Computed values

Task: estimate the PET-OMAD-S (machine-learned potential) result for 6H-SiC (space group P63mc) (+5.4% shear strain between [11-20] and [1-100]).
Answer: E_strained − E_unstrained 16.63 meV per atom and τ 9.569 GPa

Task: estimate the PBEsol+SOC result for Cr2FeGaN (space group P4/mmm) (-1.2% biaxial strain in the (001) plane).
Answer: computed band gap E_g 0.0 eV

Task: estimate the r2SCAN+rVV10 result for V2Re2S3Te5 (space group P3m1) (remark: doubtful).
Answer: maximum spin magnetic moment on a single atom 1.137 μ_B

When MoSe2 (2H, P63/mmc) is measured, the refractive index is 4.93 (at 590 nm, Kramers-Kronig reflectivity).
Task: estimate the r2SCAN+D3(BJ) result for MoSe2 (space group No. 187).
Answer: strong-absorption onset (α = 10 μm⁻¹) 1.738 eV, R(589 nm) 40.09 %, index of refraction at 589 nm 4.366, imaginary refractive index (589 nm) 0.599, index of refraction at 193 nm 1.374 and imaginary refractive index (193 nm) 2.413